Calculated properties

At the Boltzmann transport at a constant relaxation time (r2SCAN's bands fitted to HSE06's, with spin-orbit coupling) level, magnesium dioxide (Pa-3) (temperature: 600, bands: hse06, doping: 21) shows a thermopower at 600 K for electron doping of 10²¹ cm⁻³ within the constant scattering time approximation of -263 μV K⁻¹, a conductivity effective mass m*c at 600 K for an electron concentration of 10²¹ cm⁻³ of 2.43 mₑ, a complexity factor Nv*K* for n-type doping of 10²¹ carriers/cm³ at 600 K of 6.1, an n-type PF_max (600 K, τ = 10 fs) of 80.1 μW/(cm K²), an n-type PF_max (best axis, 600 K, τ = 10 fs) of 80.1 μW/(cm K²) and an n-type power factor anisotropy at 600 K (best-axis peak over worst-axis value at the same doping) of 1.0.
At the a constant relaxation time in r2SCAN with spin-orbit coupling level, Li3ScTi4Co2Ni3Ge5 (C2) (temperature: 600, doping: 21) shows a thermopower at 600 K for electron doping of 10²¹ cm⁻³ within the constant scattering time approximation of -149 μV K⁻¹ and a Seebeck coefficient at 600 K and a hole concentration of 10²¹ cm⁻³ in the constant relaxation time approximation of 234 μV K⁻¹.
At the Boltzmann transport at a constant relaxation time (r2SCAN's bands fitted to HSE06's, with spin-orbit coupling) level, Ba2SrPbTe4 (Pmma) (temperature: 600, bands: hse06, doping: 21) shows a thermopower at 600 K for electron doping of 10²¹ cm⁻³ within the constant scattering time approximation of -33 μV K⁻¹, a conductivity effective mass m*c at 600 K for an electron concentration of 10²¹ cm⁻³ of 0.37 mₑ, a complexity factor Nv*K* for n-type doping of 10²¹ carriers/cm³ at 600 K of 1.8, an n-type PF_max (600 K, τ = 10 fs) of 49.5 μW/(cm K²), an n-type PF_max (best axis, 600 K, τ = 10 fs) of 143.8 μW/(cm K²) and an n-type power factor anisotropy at 600 K (best-axis peak over worst-axis value at the same doping) of 90.9.
According to Boltzmann transport at a constant relaxation time (r2SCAN's bands fitted to HSE06's, with spin-orbit coupling), the magnesium sulfide MgS2 (Pa-3) (temperature: 600, bands: hse06, doping: 21) has a thermopower at 600 K for electron doping of 10²¹ cm⁻³ within the constant scattering time approximation of -154 μV K⁻¹, a conductivity effective mass m*c at 600 K for an electron concentration of 10²¹ cm⁻³ of 0.95 mₑ, a complexity factor Nv*K* for n-type doping of 10²¹ carriers/cm³ at 600 K of 6.1, an n-type PF_max (600 K, τ = 10 fs) of 70.8 μW/(cm K²), an n-type PF_max (best axis, 600 K, τ = 10 fs) of 70.8 μW/(cm K²) and an n-type power factor anisotropy at 600 K (best-axis peak over worst-axis value at the same doping) of 1.0.
At the Boltzmann transport at a constant relaxation time (r2SCAN's bands fitted to HSE06's, with spin-orbit coupling) level, As2S3 (Pnma) (temperature: 600, bands: hse06, doping: 21) shows a thermopower at 600 K for electron doping of 10²¹ cm⁻³ within the constant scattering time approximation of -34 μV K⁻¹, a conductivity effective mass m*c at 600 K for an electron concentration of 10²¹ cm⁻³ of 0.55 mₑ, a complexity factor Nv*K* for n-type doping of 10²¹ carriers/cm³ at 600 K of 1.1, an n-type PF_max (600 K, τ = 10 fs) of 27.6 μW/(cm K²), an n-type PF_max (best axis, 600 K, τ = 10 fs) of 76.0 μW/(cm K²) and an n-type power factor anisotropy at 600 K (best-axis peak over worst-axis value at the same doping) of 107.8.
At the Boltzmann transport at a constant relaxation time (r2SCAN's bands fitted to HSE06's, with spin-orbit coupling) level, the cesium rubidium gold chloride Cs3RbAuCl3 (Pm-3m) (temperature: 600, bands: hse06, doping: 21) shows a thermopower at 600 K for electron doping of 10²¹ cm⁻³ within the constant scattering time approximation of -76 μV K⁻¹, a conductivity effective mass m*c at 600 K for an electron concentration of 10²¹ cm⁻³ of 1.17 mₑ, a complexity factor Nv*K* for n-type doping of 10²¹ carriers/cm³ at 600 K of 1.2, an n-type PF_max (600 K, τ = 10 fs) of 14.8 μW/(cm K²), an n-type PF_max (best axis, 600 K, τ = 10 fs) of 14.8 μW/(cm K²) and an n-type power factor anisotropy at 600 K (best-axis peak over worst-axis value at the same doping) of 1.0.
At the Boltzmann transport at a constant relaxation time (r2SCAN's bands fitted to HSE06's, with spin-orbit coupling) level, Cu2ZnTiS4 (I-4) (temperature: 600, bands: hse06, doping: 21) shows a thermopower at 600 K for electron doping of 10²¹ cm⁻³ within the constant scattering time approximation of -96 μV K⁻¹, a conductivity effective mass m*c at 600 K for an electron concentration of 10²¹ cm⁻³ of 1.53 mₑ, a complexity factor Nv*K* for n-type doping of 10²¹ carriers/cm³ at 600 K of 1.2, an n-type PF_max (600 K, τ = 10 fs) of 17.0 μW/(cm K²), an n-type PF_max (best axis, 600 K, τ = 10 fs) of 21.1 μW/(cm K²) and an n-type power factor anisotropy at 600 K (best-axis peak over worst-axis value at the same doping) of 1.7.
According to Boltzmann transport at a constant relaxation time (r2SCAN's bands fitted to HSE06's, with spin-orbit coupling), K2SbAsS4 (Pc) (temperature: 600, bands: hse06, doping: 21) has a thermopower at 600 K for electron doping of 10²¹ cm⁻³ within the constant scattering time approximation of -122 μV K⁻¹, a conductivity effective mass m*c at 600 K for an electron concentration of 10²¹ cm⁻³ of 1.12 mₑ, a complexity factor Nv*K* for n-type doping of 10²¹ carriers/cm³ at 600 K of 2.9, an n-type PF_max (600 K, τ = 10 fs) of 37.7 μW/(cm K²), an n-type PF_max (best axis, 600 K, τ = 10 fs) of 52.0 μW/(cm K²) and an n-type power factor anisotropy at 600 K (best-axis peak over worst-axis value at the same doping) of 2.8.